Crystal & System & Method & Remark & Gibbs free energy rise ΔG (25 °C, between the two barrier-defining points of ωB97M-V) [kJ mol⁻¹] \\
\hline
Ge–Si bond cleavage in GeHF2-SiH3 (a cluster model of SiGe) by F⁻ in aqueous solution & plus 3 explicit H2O, etchant conc. 1 M, proceeding associatively & B3LYP-D4/C-PCM & this method missed its lab check; B3LYP-D4 and ωB97M-V disagree, so the saddle may be misplaced; ωB97M-V's barriers for Ge and SiGe are far above those from measured etch rates & 178.7 \\